Q: What does r2SCAN meta-GGA give for YMn2CmO3Se2 (space group C222)?
A: The ρ is 6.95 g/cc, the decomposition energy (negative if stable) is 42 meV per atom and the atomization energy per atom is 5.55 eV per atom.

Q: What does r2SCAN meta-GGA give for Ba3IrO5 (space group Pnnm)?
A: The mean atomic volume is 17 Å³ per atom.